Simulation summary

Task: estimate the PET-OMat-S (machine-learned potential) result for intermetallic W3CoNi4 (P4/mmm, tetragonal).
Answer: bulk modulus B_0 224 GPa